Relaxed structures from a DFT study of B at the coincidence interface of Mo(110) with β-Si3N4(0001)

They can include metastable forms and reference structures, such as a clean host or a free molecule. Learned potentials proposed many of the starting structures, and made any amorphous part.

A periodic cell (BMo90N64Si48), relaxed in r2SCAN with the first 43 atoms held:
203
Lattice="0 7.7175 0 -13.6428 0 0 -1.589 -1.1952 25.0863" pbc="T T T"
Mo -8.42 0.877 0.298
Mo -11.044 1.123 0.42
Mo -5.679 1.087 0.377
Mo -12.134 3.573 0.398
Mo -6.43 3.648 0.365
Mo -1.152 3.65 0.389
Mo -9.145 3.692 0.401
Mo -12.894 6.326 0.419
Mo -1.97 6.362 0.403
Mo -0.095 1.065 0.539
Mo -3.803 3.901 0.468
Mo -4.747 6.328 0.488
Mo -2.956 1.171 0.599
Mo -10.226 6.048 0.669
Mo -7.429 6.262 0.733
N -11.529 1.501 22.033
N -2.222 1.028 22.066
N -6.637 1.457 22.091
Si -14.833 2.458 22.116
N -9.056 4.964 22.099
N -4.761 5.199 22.065
N -13.46 5.405 22.12
Si -10.848 -0.092 22.189
Si -8.401 1.648 22.213
Si -4.013 3.615 22.18
N -2.261 3.849 22.215
Si -1.586 5.47 22.223
Si -7.99 6.339 22.232
N -9.079 0.025 22.329
N -4.514 -0.034 23.431
Si -12.052 2.371 23.426
N -13.751 2.521 23.428
Si -2.784 0.249 23.51
Si -5.623 1.343 23.496
Si -12.49 5.491 23.542
Si -5.175 6.053 23.508
N -11.491 -0.788 23.635
N -8.998 2.539 23.582
N -4.45 2.666 23.573
N -11.335 4.028 23.596
Si -9.538 4.213 23.588
N -6.906 6.341 23.62
N -2.11 6.243 23.74
Mo -10.161 2.355 2.576
Mo -7.419 2.396 2.605
Mo -0.175 4.972 2.599
Mo -11.987 7.512 2.64
Mo -6.508 -0.11 2.716
Mo -12.906 2.39 2.696
Mo -4.714 2.436 2.671
Mo -1.979 2.444 2.652
Mo -11.083 4.907 2.684
Mo -8.318 4.92 2.745
Mo -5.603 4.963 2.722
Mo -2.891 5.008 2.674
Mo -9.254 7.543 2.683
Mo -1.078 7.536 2.667
Mo -3.819 7.554 2.675
Mo -13.817 1.115 4.875
Mo -11.073 1.1 4.897
Mo -8.363 1.107 4.878
Mo -5.62 1.116 4.888
Mo -2.899 1.119 4.894
Mo -11.995 3.659 4.888
Mo -9.264 3.659 4.895
Mo -6.527 3.671 4.911
Mo -3.793 3.689 4.901
Mo -1.077 3.693 4.895
Mo -12.903 6.249 4.878
Mo -10.179 6.245 4.899
Mo -7.446 6.251 4.922
Mo -4.72 6.252 4.91
Mo -1.987 6.26 4.896
Mo -12.005 -0.161 7.089
Mo -9.259 -0.186 7.122
Mo -6.538 -0.185 7.141
Mo -3.802 -0.18 7.131
Mo -1.107 -0.153 7.096
Mo -12.909 2.405 7.119
Mo -10.172 2.384 7.121
Mo -7.444 2.392 7.122
Mo -4.705 2.394 7.117
Mo -1.995 2.405 7.124
Mo -13.826 4.957 7.118
Mo -11.096 4.959 7.119
Mo -8.362 4.953 7.121
Mo -5.609 4.964 7.137
Mo -2.898 4.982 7.144
Mo -13.002 6.332 9.204
Mo -5.641 1.037 9.309
Mo -11.092 1.099 9.325
Mo -8.346 1.082 9.348
Mo -6.539 3.669 9.292
Mo -10.186 6.225 9.322
Mo -2.911 1.09 9.36
Mo -13.855 1.179 9.359
Mo -11.965 3.666 9.421
Mo -9.258 3.665 9.37
Mo -3.801 3.687 9.379
Mo -1.099 3.707 9.388
Mo -7.423 6.202 9.357
Mo -4.737 6.234 9.423
Mo -2.036 6.266 9.411
B -11.717 5.504 10.723
Mo -9.189 -0.269 11.427
Mo -4.749 2.405 11.366
Mo -12.021 -0.156 11.467
Mo -1.062 -0.176 11.53
Mo -7.383 2.361 11.508
Mo -13.625 4.949 11.494
Mo -6.488 -0.133 11.644
Mo -10.18 2.278 11.638
Mo -12.929 2.352 11.603
Mo -8.247 4.791 11.553
Mo -2.073 2.28 11.717
Mo -5.621 5.005 11.658
Mo -2.886 4.991 11.676
Mo -3.808 -0.066 11.753
Mo -10.759 4.557 12.294
N -2.352 0.674 13.132
N -11.546 1.373 13.348
N -2.367 3.625 13.368
N -6.792 1.302 13.467
Si -4.111 3.49 13.509
N -4.651 5.162 13.52
Si -1.371 6.101 13.451
Si -10.883 -0.31 13.574
Si -8.529 1.57 13.594
Si -14.308 3.355 13.591
N -9.065 4.961 13.584
Si -7.959 6.333 13.574
N -9.152 -0.071 13.683
N -13.686 5.01 13.793
N -4.588 0.005 14.721
N -11.326 3.888 14.678
Si -2.833 0.256 14.801
Si -5.698 1.381 14.842
Si -12.034 2.218 14.817
Si -9.543 4.053 14.948
Si -5.23 6.084 14.871
N -13.762 2.478 14.979
N -8.903 2.451 15.041
N -4.615 2.752 14.988
Si -12.451 5.24 14.997
N -6.986 6.253 15.008
N -2.032 6.439 14.996
N -11.454 6.666 15.033
N -2.313 1.085 16.28
N -11.569 1.425 16.319
Si -1.216 2.456 16.329
N -2.266 3.875 16.281
Si -10.85 -0.186 16.424
N -9.09 -0.02 16.415
N -6.619 1.411 16.359
Si -8.368 1.589 16.44
Si -4.036 3.659 16.361
N -9.095 4.89 16.404
N -13.423 5.291 16.439
N -4.757 5.27 16.354
Si -1.55 5.485 16.37
Si -8.021 6.291 16.42
N -4.554 0.009 17.74
Si -2.797 0.21 17.742
Si -5.603 1.426 17.781
Si -12.107 2.273 17.754
N -13.875 2.408 17.777
N -4.541 2.835 17.811
N -11.381 3.884 17.762
Si -9.612 4.056 17.836
Si -5.269 6.113 17.791
N -2.037 6.333 17.813
N -8.857 2.465 17.861
Si -12.428 5.306 17.855
N -7.036 6.277 17.854
N -11.37 6.718 17.867
N -2.279 1.029 19.2
N -11.596 1.448 19.205
N -6.592 1.458 19.233
Si -1.223 2.443 19.218
N -2.265 3.865 19.237
N -4.786 5.26 19.231
Si -10.838 -0.146 19.294
N -9.078 0.021 19.325
Si -8.354 1.628 19.302
Si -4.025 3.668 19.256
N -9.099 4.908 19.262
N -13.426 5.343 19.281
Si -1.558 5.48 19.274
Si -8.031 6.316 19.301
Si -2.795 0.19 20.648
Si -12.1 2.321 20.624
N -13.864 2.448 20.641
N -11.36 -0.961 20.744
N -4.557 0.002 20.677
Si -5.602 1.426 20.669
N -8.861 2.483 20.731
N -4.517 2.811 20.693
N -11.381 3.932 20.706
Si -9.604 4.086 20.711
Si -12.427 5.353 20.709
Si -5.275 6.104 20.673
N -7.034 6.309 20.734
N -2.069 6.305 20.727

A slab (BMo90N64Si48), relaxed in r2SCAN with the first 43 atoms held:
203
Lattice="0 7.7175 0 -13.6428 0 0 0 0 36.51" pbc="T T F"
N -2.222 1.028 15.489
N -11.529 1.501 15.456
N -6.637 1.457 15.515
Si -1.19 2.458 15.539
N -9.056 4.964 15.523
N -4.761 5.199 15.489
N -13.46 5.405 15.544
Si -8.401 1.648 15.637
Si -4.013 3.615 15.604
N -2.261 3.849 15.639
Si -1.586 5.47 15.646
Si -10.848 7.625 15.613
Si -7.99 6.339 15.655
N -9.079 0.025 15.752
Si -12.052 2.371 16.849
Si -2.784 0.249 16.934
Si -5.623 1.343 16.92
N -0.108 2.521 16.851
Si -5.175 6.053 16.932
N -4.514 7.683 16.855
N -8.998 2.539 17.006
N -4.45 2.666 16.996
N -11.335 4.028 17.02
Si -9.538 4.213 17.011
Si -12.49 5.491 16.966
N -6.906 6.341 17.044
N -11.491 6.929 17.059
N -2.11 6.243 17.164
Mo -10.009 7.399 18.808
Mo -0.08 2.378 18.908
Mo -10.734 2.497 18.911
Mo -8.019 2.453 18.875
Mo -2.741 2.455 18.899
Mo -0.84 5.131 18.929
Mo -3.559 5.167 18.913
Mo -12.633 7.645 18.93
Mo -7.268 7.608 18.887
Mo -5.392 2.706 18.978
Mo -6.336 5.132 18.998
Mo -1.684 7.586 19.049
Mo -4.545 7.692 19.109
Mo -11.815 4.852 19.179
Mo -9.018 5.067 19.243
B -1.98 7.493 6.199
N -2.279 4.095 6.668
N -9.081 7.711 6.714
N -2.375 0.85 6.781
N -11.532 1.399 6.913
N -6.629 1.443 6.907
Si -0.661 3.357 6.857
N -9.132 4.902 6.909
N -4.791 5.296 6.911
Si -1.575 5.701 6.961
Si -3.91 3.964 7.141
N -13.625 5.035 7.068
Si -10.775 0.011 7.154
Si -8.21 1.449 7.156
Si -8.267 6.227 7.155
N -4.616 0.036 8.312
Si -2.885 0.22 8.33
Si -5.619 1.469 8.254
Si -12.079 2.228 8.275
N -0.189 2.523 8.336
N -4.45 2.827 8.322
N -11.375 3.845 8.283
Si -9.627 4.046 8.27
Si -12.444 5.217 8.335
Si -5.301 6.132 8.266
N -8.921 2.415 8.369
N -7.08 6.336 8.373
N -11.363 6.647 8.351
N -2.093 6.367 8.467
Si -1.234 2.46 9.73
N -2.271 3.89 9.74
N -2.304 1.065 9.753
N -11.646 1.391 9.78
N -6.595 1.512 9.779
Si -8.357 1.622 9.838
Si -4.037 3.7 9.804
N -9.104 4.859 9.788
N -13.406 5.341 9.82
N -4.837 5.275 9.776
Si -1.533 5.489 9.838
Si -8.063 6.277 9.84
Si -10.884 7.532 9.833
N -9.109 7.715 9.765
N -4.564 0.018 11.216
Si -2.805 0.212 11.204
Si -5.605 1.441 11.209
Si -12.129 2.269 11.194
N -0.25 2.431 11.193
N -4.534 2.842 11.232
N -11.394 3.872 11.23
Si -9.634 4.058 11.234
Si -5.289 6.127 11.214
N -8.878 2.461 11.262
Si -12.431 5.294 11.254
N -7.062 6.301 11.26
N -2.041 6.337 11.271
N -11.358 6.698 11.274
N -2.282 1.038 12.647
N -11.615 1.435 12.639
Si -1.23 2.454 12.64
N -9.088 0.024 12.729
N -6.601 1.47 12.658
Si -8.364 1.632 12.712
Si -4.031 3.677 12.682
N -2.273 3.873 12.679
N -9.102 4.903 12.672
N -13.426 5.346 12.696
N -4.806 5.262 12.654
Si -1.557 5.481 12.715
Si -8.045 6.317 12.717
Si -10.848 7.566 12.707
Si -12.104 2.321 14.049
N -4.563 0.003 14.115
Si -2.801 0.192 14.08
Si -5.607 1.428 14.09
N -8.865 2.481 14.15
N -0.224 2.456 14.065
N -4.523 2.813 14.117
N -11.382 3.93 14.142
Si -9.606 4.087 14.126
Si -12.427 5.35 14.125
Si -5.282 6.106 14.096
N -7.042 6.313 14.152
N -2.072 6.307 14.164
N -11.357 6.753 14.166
Mo -11.741 1.157 21.085
Mo -9.005 1.202 21.11
Mo -1.759 3.776 21.105
Mo -13.568 6.318 21.148
Mo -6.294 1.241 21.184
Mo -3.562 1.245 21.162
Mo -0.847 1.193 21.208
Mo -12.669 3.71 21.193
Mo -7.19 3.77 21.232
Mo -4.475 3.813 21.184
Mo -10.841 6.347 21.191
Mo -2.662 6.338 21.179
Mo -8.094 6.413 21.231
Mo -5.404 6.36 21.187
Mo -9.903 3.725 21.252
Mo -13.573 2.464 23.394
Mo -10.84 2.468 23.404
Mo -8.107 2.479 23.422
Mo -5.373 2.492 23.408
Mo -2.656 2.498 23.402
Mo -11.759 5.054 23.41
Mo -9.029 5.063 23.431
Mo -6.299 5.058 23.419
Mo -3.565 5.066 23.401
Mo -0.836 5.05 23.394
Mo -12.655 7.618 23.407
Mo -9.943 7.636 23.399
Mo -7.205 7.642 23.4
Mo -4.473 7.639 23.413
Mo -1.748 7.632 23.392
Mo -11.754 1.195 25.629
Mo -9.023 1.199 25.642
Mo -6.294 1.205 25.641
Mo -3.562 1.203 25.63
Mo -0.836 1.2 25.624
Mo -12.661 3.769 25.632
Mo -9.935 3.769 25.634
Mo -7.202 3.774 25.643
Mo -4.473 3.777 25.641
Mo -1.745 3.771 25.627
Mo -13.574 6.343 25.63
Mo -10.843 6.345 25.643
Mo -8.116 6.349 25.645
Mo -2.653 6.345 25.633
Mo -5.383 6.353 25.639
Mo -13.572 2.484 27.871
Mo -10.844 2.488 27.879
Mo -8.117 2.487 27.88
Mo -5.382 2.485 27.879
Mo -2.654 2.484 27.873
Mo -11.755 5.057 27.874
Mo -9.023 5.062 27.883
Mo -6.294 5.058 27.88
Mo -3.565 5.058 27.875
Mo -0.837 5.058 27.875
Mo -12.664 7.632 27.875
Mo -9.937 7.631 27.878
Mo -7.205 7.633 27.881
Mo -4.476 7.629 27.877
Mo -1.748 7.63 27.874
Mo -11.757 1.201 30.004
Mo -9.026 1.202 30.006
Mo -6.294 1.198 30.003
Mo -3.562 1.201 30.005
Mo -0.838 1.201 30.004
Mo -12.661 3.773 30.005
Mo -9.938 3.772 30.005
Mo -7.203 3.774 30.004
Mo -4.471 3.773 30.003
Mo -1.743 3.773 29.999
Mo -13.573 6.344 30.002
Mo -10.844 6.347 30.007
Mo -8.117 6.343 30.005
Mo -5.384 6.346 30.004
Mo -2.655 6.347 30.002

A slab (BMo90N64Si48), relaxed in r2SCAN with the first 43 atoms held:
203
Lattice="0 7.7175 0 -13.6428 0 0 0 0 36.51" pbc="T T F"
N -2.222 1.028 15.489
N -11.529 1.501 15.456
N -6.637 1.457 15.515
Si -1.19 2.458 15.539
N -9.056 4.964 15.523
N -4.761 5.199 15.489
N -13.46 5.405 15.544
Si -8.401 1.648 15.637
Si -4.013 3.615 15.604
N -2.261 3.849 15.639
Si -1.586 5.47 15.646
Si -10.848 7.625 15.613
Si -7.99 6.339 15.655
N -9.079 0.025 15.752
Si -12.052 2.371 16.849
Si -2.784 0.249 16.934
Si -5.623 1.343 16.92
N -0.108 2.521 16.851
Si -5.175 6.053 16.932
N -4.514 7.683 16.855
N -8.998 2.539 17.006
N -4.45 2.666 16.996
N -11.335 4.028 17.02
Si -9.538 4.213 17.011
Si -12.49 5.491 16.966
N -6.906 6.341 17.044
N -11.491 6.929 17.059
N -2.11 6.243 17.164
Mo -10.009 7.399 18.808
Mo -0.08 2.378 18.908
Mo -10.734 2.497 18.911
Mo -8.019 2.453 18.875
Mo -2.741 2.455 18.899
Mo -0.84 5.131 18.929
Mo -3.559 5.167 18.913
Mo -12.633 7.645 18.93
Mo -7.268 7.608 18.887
Mo -5.392 2.706 18.978
Mo -6.336 5.132 18.998
Mo -1.684 7.586 19.049
Mo -4.545 7.692 19.109
Mo -11.815 4.852 19.179
Mo -9.018 5.067 19.243
Si -0.702 3.837 6.214
N -2.298 4.623 6.467
N -9.301 0.118 6.766
N -4.97 5.426 6.821
N -6.722 1.494 6.896
N -9.212 4.996 6.946
Si -11.198 7.424 6.852
Si -3.89 4.26 7.034
N -1.409 0.207 7.148
N -12.373 1.03 7.079
N -13.621 5.281 7.069
Si -8.31 1.479 7.156
Si -1.478 6.103 7.175
Si -8.424 6.38 7.176
B -0.228 1.049 7.4
Si -5.598 1.578 8.149
N -4.543 0.151 8.187
N -4.381 2.961 8.162
N -11.455 3.807 8.228
Si -5.369 6.238 8.207
N -0.299 2.25 8.336
Si -9.676 4.094 8.277
Si -2.793 0.169 8.408
Si -12.169 2.227 8.351
N -8.997 2.462 8.372
Si -12.476 5.236 8.362
N -7.149 6.445 8.351
N -11.402 6.612 8.425
N -2.331 6.242 8.644
N -6.578 1.577 9.717
Si -4.065 3.741 9.729
N -4.9 5.312 9.722
N -9.113 0.03 9.789
N -2.325 1.043 9.818
N -11.608 1.41 9.79
Si -8.362 1.656 9.814
Si -1.279 2.421 9.768
N -2.289 3.843 9.779
N -9.139 4.89 9.793
N -13.457 5.29 9.844
Si -8.087 6.313 9.834
Si -10.875 7.528 9.811
Si -1.59 5.422 9.92
N -4.592 0.021 11.196
Si -2.836 0.187 11.242
Si -5.614 1.468 11.165
Si -12.12 2.274 11.205
N -0.247 2.427 11.199
N -4.548 2.871 11.179
N -11.4 3.883 11.226
Si -9.637 4.073 11.236
Si -5.321 6.13 11.191
N -8.869 2.483 11.257
Si -12.443 5.303 11.262
N -7.083 6.31 11.255
N -2.067 6.315 11.331
N -11.376 6.711 11.275
N -11.61 1.442 12.645
N -6.601 1.479 12.635
Si -1.233 2.448 12.648
N -4.82 5.264 12.634
N -9.094 0.033 12.734
N -2.293 1.034 12.662
Si -8.364 1.64 12.701
Si -4.04 3.679 12.653
N -2.276 3.864 12.693
N -9.109 4.913 12.678
N -13.43 5.345 12.711
Si -8.054 6.326 12.716
Si -10.852 7.569 12.704
Si -1.56 5.47 12.751
N -4.568 0.002 14.111
Si -2.81 0.19 14.09
Si -5.612 1.432 14.074
Si -12.103 2.324 14.052
N -8.862 2.483 14.149
N -0.223 2.452 14.069
N -4.528 2.818 14.103
N -11.381 3.931 14.146
Si -9.605 4.087 14.126
Si -12.423 5.352 14.129
Si -5.287 6.102 14.086
N -7.046 6.315 14.151
N -2.081 6.306 14.185
N -11.358 6.756 14.168
Mo -11.741 1.157 21.085
Mo -9.004 1.202 21.11
Mo -1.758 3.776 21.105
Mo -13.568 6.318 21.148
Mo -6.294 1.241 21.183
Mo -3.562 1.245 21.162
Mo -0.847 1.193 21.209
Mo -12.668 3.71 21.194
Mo -7.189 3.77 21.233
Mo -4.474 3.813 21.184
Mo -10.841 6.347 21.191
Mo -2.661 6.338 21.179
Mo -8.093 6.413 21.231
Mo -5.404 6.361 21.187
Mo -9.902 3.725 21.252
Mo -13.573 2.465 23.394
Mo -10.839 2.469 23.404
Mo -8.106 2.48 23.422
Mo -5.372 2.493 23.408
Mo -2.656 2.498 23.402
Mo -11.758 5.055 23.41
Mo -9.029 5.064 23.431
Mo -6.299 5.059 23.419
Mo -3.564 5.067 23.401
Mo -0.835 5.051 23.394
Mo -12.654 7.619 23.407
Mo -9.943 7.636 23.399
Mo -7.205 7.643 23.4
Mo -4.472 7.64 23.413
Mo -1.747 7.632 23.392
Mo -11.753 1.196 25.629
Mo -9.022 1.2 25.642
Mo -6.293 1.206 25.641
Mo -3.561 1.203 25.63
Mo -0.835 1.201 25.624
Mo -12.66 3.77 25.632
Mo -9.934 3.77 25.634
Mo -7.201 3.775 25.643
Mo -4.472 3.778 25.641
Mo -1.744 3.772 25.627
Mo -13.573 6.344 25.63
Mo -10.842 6.346 25.643
Mo -2.652 6.346 25.633
Mo -8.115 6.35 25.645
Mo -5.382 6.354 25.639
Mo -13.571 2.486 27.871
Mo -10.843 2.489 27.879
Mo -8.116 2.488 27.88
Mo -5.381 2.486 27.879
Mo -2.653 2.486 27.873
Mo -11.753 5.058 27.874
Mo -9.022 5.063 27.883
Mo -6.293 5.059 27.88
Mo -3.564 5.059 27.875
Mo -0.836 5.059 27.875
Mo -12.663 7.633 27.875
Mo -9.936 7.632 27.878
Mo -7.203 7.635 27.881
Mo -4.475 7.631 27.877
Mo -1.747 7.631 27.874
Mo -11.756 1.202 30.004
Mo -9.025 1.203 30.006
Mo -6.293 1.2 30.003
Mo -3.561 1.202 30.005
Mo -0.837 1.203 30.004
Mo -12.66 3.775 30.005
Mo -9.936 3.773 30.005
Mo -7.201 3.775 30.004
Mo -4.469 3.774 30.003
Mo -1.742 3.775 29.999
Mo -13.572 6.345 30.002
Mo -10.843 6.349 30.007
Mo -8.116 6.345 30.005
Mo -5.383 6.347 30.004
Mo -2.654 6.348 30.001

A slab (BMo90N64Si48), relaxed in r2SCAN with the first 43 atoms held:
203
Lattice="0 7.7175 0 -13.6428 0 0 0 0 36.51" pbc="T T F"
N -2.222 1.028 15.489
N -11.529 1.501 15.456
N -6.637 1.457 15.515
Si -1.19 2.458 15.539
N -9.056 4.964 15.523
N -4.761 5.199 15.489
N -13.46 5.405 15.544
Si -8.401 1.648 15.637
Si -4.013 3.615 15.604
N -2.261 3.849 15.639
Si -1.586 5.47 15.646
Si -10.848 7.625 15.613
Si -7.99 6.339 15.655
N -9.079 0.025 15.752
Si -12.052 2.371 16.849
Si -2.784 0.249 16.934
Si -5.623 1.343 16.92
N -0.108 2.521 16.851
Si -5.175 6.053 16.932
N -4.514 7.683 16.855
N -8.998 2.539 17.006
N -4.45 2.666 16.996
N -11.335 4.028 17.02
Si -9.538 4.213 17.011
Si -12.49 5.491 16.966
N -6.906 6.341 17.044
N -11.491 6.929 17.059
N -2.11 6.243 17.164
Mo -10.009 7.399 18.808
Mo -0.08 2.378 18.908
Mo -10.734 2.497 18.911
Mo -8.019 2.453 18.875
Mo -2.741 2.455 18.899
Mo -0.84 5.131 18.929
Mo -3.559 5.167 18.913
Mo -12.633 7.645 18.93
Mo -7.268 7.608 18.887
Mo -5.392 2.706 18.978
Mo -6.336 5.132 18.998
Mo -1.684 7.586 19.049
Mo -4.545 7.692 19.109
Mo -11.815 4.852 19.179
Mo -9.018 5.067 19.243
N -2.411 3.796 6.496
N -9.098 0.029 6.712
N -1.874 0.23 6.808
N -11.558 1.438 6.894
N -6.641 1.445 6.902
N -9.151 4.947 6.906
N -4.888 5.224 6.892
Si -10.787 0.059 7.144
Si -8.218 1.484 7.144
Si -3.953 3.922 7.078
N -0.086 5.214 7.128
Si -8.27 6.264 7.15
Si -1.349 6.432 7.173
Si -0.993 3.717 7.251
N -4.594 0.027 8.236
Si -5.61 1.453 8.236
Si -12.1 2.283 8.239
Si -5.301 6.112 8.23
Si -2.849 0.131 8.269
N -0.218 2.625 8.312
N -4.471 2.808 8.322
N -11.401 3.899 8.255
Si -9.632 4.082 8.262
N -11.387 6.699 8.349
N -8.933 2.448 8.363
Si -12.441 5.278 8.378
N -7.088 6.367 8.371
N -2.233 6.223 8.6
N -2.277 1.005 9.722
Si -1.247 2.401 9.744
N -2.271 3.824 9.748
N -9.125 0.025 9.76
N -11.676 1.431 9.752
N -6.597 1.494 9.769
Si -8.353 1.641 9.826
Si -4.068 3.679 9.781
N -9.122 4.884 9.785
N -4.857 5.258 9.765
N -13.419 5.354 9.848
Si -8.071 6.301 9.832
Si -10.896 7.575 9.831
Si -1.565 5.427 9.913
N -4.567 0.005 11.194
Si -2.807 0.184 11.187
Si -5.607 1.429 11.198
Si -12.132 2.286 11.191
N -0.251 2.418 11.191
N -4.537 2.831 11.228
N -11.397 3.889 11.228
Si -9.633 4.071 11.231
Si -5.298 6.115 11.199
N -8.873 2.477 11.256
Si -12.431 5.311 11.272
N -7.071 6.307 11.255
N -2.06 6.304 11.317
N -11.371 6.725 11.267
N -2.283 1.023 12.634
N -11.609 1.449 12.632
Si -1.236 2.44 12.641
N -4.817 5.254 12.648
N -9.09 0.032 12.725
N -6.601 1.466 12.653
Si -8.361 1.639 12.706
Si -4.037 3.67 12.676
N -2.274 3.861 12.685
N -9.107 4.912 12.673
N -13.426 5.346 12.71
Si -1.56 5.468 12.746
Si -8.046 6.323 12.715
Si -10.847 7.578 12.706
Si -12.103 2.324 14.05
N -4.565 0 14.109
Si -2.805 0.191 14.077
Si -5.609 1.426 14.087
N -0.224 2.45 14.062
N -8.862 2.483 14.147
N -4.523 2.81 14.117
N -11.38 3.932 14.144
Si -9.604 4.088 14.126
Si -12.423 5.352 14.132
Si -5.284 6.102 14.091
N -7.044 6.314 14.15
N -2.078 6.306 14.178
N -11.358 6.758 14.162
Mo -11.743 1.156 21.088
Mo -9.009 1.199 21.116
Mo -1.756 3.774 21.103
Mo -13.564 6.316 21.148
Mo -6.299 1.241 21.182
Mo -3.561 1.244 21.158
Mo -0.843 1.192 21.208
Mo -12.665 3.708 21.198
Mo -7.193 3.768 21.233
Mo -4.474 3.812 21.18
Mo -10.841 6.344 21.195
Mo -2.659 6.338 21.179
Mo -8.097 6.411 21.231
Mo -5.406 6.359 21.184
Mo -9.904 3.723 21.254
Mo -13.566 2.461 23.4
Mo -10.84 2.464 23.421
Mo -8.111 2.477 23.426
Mo -5.374 2.488 23.399
Mo -2.652 2.493 23.398
Mo -11.756 5.047 23.419
Mo -0.832 5.049 23.393
Mo -9.033 5.058 23.436
Mo -6.302 5.056 23.414
Mo -3.566 5.064 23.393
Mo -12.647 7.618 23.414
Mo -9.945 7.635 23.402
Mo -7.208 7.639 23.401
Mo -4.478 7.642 23.401
Mo -1.744 7.631 23.382
Mo -6.292 1.197 25.635
Mo -3.56 1.201 25.619
Mo -0.827 1.202 25.635
Mo -7.202 3.76 25.638
Mo -4.476 3.775 25.631
Mo -1.748 3.761 25.608
Mo -8.116 6.337 25.643
Mo -5.388 6.348 25.627
Mo -13.563 6.354 25.616
Mo -2.671 6.366 25.598
Mo -11.749 1.191 25.652
Mo -9.029 1.185 25.653
Mo -12.659 3.763 25.651
Mo -9.937 3.759 25.655
Mo -10.839 6.33 25.66
Mo -0.937 5.128 27.729
Mo -13.557 2.496 27.941
Mo -10.833 2.462 27.918
Mo -8.101 2.456 27.872
Mo -5.374 2.475 27.871
Mo -2.649 2.493 27.88
Mo -11.754 5.028 27.94
Mo -8.998 5.036 27.879
Mo -6.289 5.047 27.869
Mo -3.591 5.063 27.852
Mo -12.653 7.6 27.891
Mo -9.924 7.59 27.889
Mo -7.194 7.62 27.875
Mo -4.469 7.632 27.864
Mo -1.746 7.671 27.873
B -13.421 4.307 29.304
Mo -11.709 1.075 30.032
Mo -8.998 1.143 30.039
Mo -6.269 1.175 30.001
Mo -3.551 1.21 30.016
Mo -9.826 3.735 30.029
Mo -7.14 3.755 30.021
Mo -4.492 3.776 30.005
Mo -1.779 3.77 29.994
Mo -8.098 6.318 30.003
Mo -13.582 6.373 30
Mo -5.361 6.353 30.011
Mo -2.66 6.363 29.986
Mo -0.819 1.21 30.061
Mo -10.799 6.248 30.078
Mo -12.231 3.43 30.655
